{"formula": "KLaTi2O6", "sg": "No. 123", "xc": "PBE", "remark": "doubtful: it includes the strain energy of another functional's geometry", "energy relative to the ordered Amm2 structure [meV atom⁻¹]": 18.70}
{"formula": "HfZr3O8", "sg": "P-42m", "xc": "MACE-MPA-0 (machine-learned potential)", "energy relative to the ordered Amm2 structure [meV atom⁻¹]": -0.195}
{"formula": "In3GaP4", "sg": "P-43m", "xc": "PBEsol", "energy relative to the ordered Amm2 structure [meV atom⁻¹]": -7.136}
{"formula": "MgCd2ZnSe4", "sg": "No. 6", "xc": "PBEsol", "energy relative to the ordered Amm2 structure [meV atom⁻¹]": 4.668}
{"formula": "In4Al2B2Sb3As5", "sg": "No. 6", "xc": "HSE06", "remark": "doubtful: it includes the strain energy of another functional's geometry", "energy relative to the ordered Amm2 structure [meV atom⁻¹]": 11.31}
{"formula": "In3AlP2N2", "sg": "No. 44", "xc": "RPBE", "remark": "doubtful: it includes the strain energy of another functional's geometry", "energy relative to the ordered Amm2 structure [meV atom⁻¹]": -20.64}
{"formula": "SrBaZr2O6", "sg": "No. 123", "xc": "PET-OMat-S (machine-learned potential)", "energy relative to the ordered Amm2 structure [meV atom⁻¹]": 2.126}
{"formula": "Al4P3As", "sg": "Pm", "xc": "PBEsol", "energy relative to the ordered Amm2 structure [meV atom⁻¹]": -0.619}
{"formula": "ordered Ta0.5Nb0.5B", "sg": "No. 9", "xc": "PW91", "remark": "doubtful: it includes the strain energy of another functional's geometry", "energy relative to the ordered Amm2 structure [meV atom⁻¹]": 0.577}
{"formula": "ZrWO5", "sg": "No. 5", "case": "C2-ordered", "xc": "PBE", "energy relative to the ordered Amm2 structure [meV atom⁻¹]": -63.56}
{"formula": "Hf3SnO8", "sg": "No. 215", "xc": "LDA", "energy relative to the ordered Amm2 structure [meV atom⁻¹]": -22.71}
{"formula": "ordered Hf0.75Zr0.25O2", "sg": "No. 15", "xc": "SCAN", "remark": "doubtful: it includes the strain energy of another functional's geometry", "energy relative to the ordered Amm2 structure [meV atom⁻¹]": -0.559}
{"formula": "PbSi3C4", "sg": "No. 38", "case": "Imm2-ordered", "xc": "PBE+D3(BJ)", "remark": "doubtful: it includes the strain energy of another functional's geometry", "energy relative to the ordered Amm2 structure [meV atom⁻¹]": -0.006}
{"formula": "In2Ga2P3Sb", "sg": "No. 35", "case": "Imm2-ordered", "xc": "PBE", "remark": "doubtful: it includes the strain energy of another functional's geometry", "energy relative to the ordered Amm2 structure [meV atom⁻¹]": -2.425}
{"formula": "BaSrTi2O6", "sg": "No. 225", "xc": "PBEsol", "remark": "doubtful: the cells may differ in a second way, such as a distortion that only some of them made, so their differences needn't come from the stated change", "energy relative to the ordered Amm2 structure [meV atom⁻¹]": 7.183}
{"formula": "BAl3As4", "sg": "Amm2", "case": "Imm2 order", "xc": "GFN1-xTB (tight binding)", "energy relative to the ordered Amm2 structure [meV atom⁻¹]": 0.000}
{"formula": "WMoS3O", "sg": "No. 74", "xc": "r²SCAN", "remark": "doubtful: the cells may differ in a second way, such as a distortion that only some of them made, so their differences needn't come from the stated change", "energy relative to the ordered Amm2 structure [meV atom⁻¹]": 61.03}
{"formula": "Ga4NPAs2", "sg": "No. 111", "case": "Imm2 site ordering, fraction of unlike pairs = 100%", "xc": "PBEsol", "energy relative to the ordered Amm2 structure [meV atom⁻¹]": -18.74}
{"formula": "Ta2NbCN2", "sg": "No. 46", "xc": "revTPSS", "remark": "doubtful: it includes the strain energy of another functional's geometry", "energy relative to the ordered Amm2 structure [meV atom⁻¹]": -6.601}
{"formula": "ScInN2", "sg": "Cmmm", "xc": "r²SCAN", "energy relative to the ordered Amm2 structure [meV atom⁻¹]": 5.988}